{"formula": "Ti4WCo3", "sg": "P4/mmm", "xc": "MACE-MPA-0 (machine-learned potential)", "C44 [GPa]": 49.79, "Poisson's ratio (Hill)": 0.368, "polycrystalline longitudinal sound velocity [km/s]": 5.397, "shear sound speed (polycrystalline) [km/s]": 2.466, "Debye temperature (elastic) [K]": 344.2}
{"formula": "Co2AgCu", "sg": "R-3m", "xc": "PET-OMat-S (machine-learned potential)", "C44 [GPa]": 43.18, "Poisson's ratio (Hill)": 0.333, "polycrystalline longitudinal sound velocity [km/s]": 4.822, "shear sound speed (polycrystalline) [km/s]": 2.412, "Debye temperature (elastic) [K]": 342.8}
{"formula": "Cr3Pd2", "sg": "I4/mmm", "xc": "MACE-MPA-0 (machine-learned potential)", "remark": "doubtful: it relaxed to a cell whose proportions differ from the given one's by over 8%", "C44 [GPa]": 63.82, "Poisson's ratio (Hill)": 0.345, "polycrystalline longitudinal sound velocity [km/s]": 4.743, "shear sound speed (polycrystalline) [km/s]": 2.304, "Debye temperature (elastic) [K]": 322.0}
{"formula": "Sc6ZnSb2", "sg": "P-62m", "xc": "SevenNet-0 (machine-learned potential)", "C44 [GPa]": 14.86, "Poisson's ratio (Hill)": 0.401}
{"formula": "Pb2Sn2TeS3", "sg": "P4/mmm", "xc": "GGA-PBEsol", "C44 [GPa]": 16.67, "highest Gamma-point phonon wavenumber of the calculated cell [cm^-1]": 135.8, "Poisson's ratio (Hill)": 0.276, "polycrystalline longitudinal sound velocity [km/s]": 3.776, "shear sound speed (polycrystalline) [km/s]": 2.102, "Debye temperature (elastic) [K]": 232.7}
{"formula": "La3Cu", "sg": "P4/mmm", "xc": "SevenNet-l3i5 (machine-learned potential)", "remark": "doubtful: it relaxed to a cell whose proportions differ from the given one's by over 8%", "C44 [GPa]": 6.90, "Poisson's ratio (Hill)": 0.388, "polycrystalline longitudinal sound velocity [km/s]": 2.690, "shear sound speed (polycrystalline) [km/s]": 1.152, "Debye temperature (elastic) [K]": 123.2}
{"formula": "K2CuIrH6", "sg": "P-3m1", "xc": "MACE-MPA-0 (machine-learned potential)", "C44 [GPa]": 3.55, "Poisson's ratio (Hill)": 0.300}
{"formula": "ZrMn6AlInSn4", "sg": "P-6m2", "xc": "PET-OMat-S (machine-learned potential)", "C44 [GPa]": 55.33, "highest Gamma-point phonon wavenumber of the calculated cell [cm^-1]": 324.3, "energy of mixing ΔE_mix (reference states: ZrMn6AlSn5 and ZrMn6AlIn5, both in space group P-6m2) [meV/atom]": -9.329, "Poisson's ratio (Hill)": 0.191, "polycrystalline longitudinal sound velocity [km/s]": 4.692, "shear sound speed (polycrystalline) [km/s]": 2.901}
{"formula": "LaTi2Zn9", "sg": "R-3m", "xc": "PET-OMat-S (machine-learned potential)", "C44 [GPa]": 59.71, "Poisson's ratio (Hill)": 0.227}
{"formula": "In2Ga2PSb3", "sg": "P3m1", "xc": "PET-OMat-S (machine-learned potential)", "C44 [GPa]": 20.22, "Poisson's ratio (Hill)": 0.272, "empirical Vickers hardness estimate [GPa]": 3.518, "polycrystalline longitudinal sound velocity [km/s]": 3.792, "shear sound speed (polycrystalline) [km/s]": 2.122, "Debye temperature (elastic) [K]": 224.6}
{"formula": "BaPd2InAl", "sg": "P4/nmm", "xc": "PET-OMAD-S (machine-learned potential)", "C44 [GPa]": 19.85, "Poisson's ratio (Hill)": 0.386, "polycrystalline longitudinal sound velocity [km/s]": 3.619, "shear sound speed (polycrystalline) [km/s]": 1.560, "Debye temperature (elastic) [K]": 186.9}
{"formula": "LaAg2Sn", "sg": "P6_3/mmc", "xc": "MACE-MPA-0 (machine-learned potential)", "C44 [GPa]": 30.29, "Poisson's ratio (Hill)": 0.340, "polycrystalline longitudinal sound velocity [km/s]": 3.576, "shear sound speed (polycrystalline) [km/s]": 1.760, "Debye temperature (elastic) [K]": 203.2}